Calculated properties

At the HSEsol+SOC level, Bi$_2$FeNb$_6$ in P-62m (-4.5% biaxial strain in the (11-20) plane) shows a calculated E$_g$ of 0.00 eV.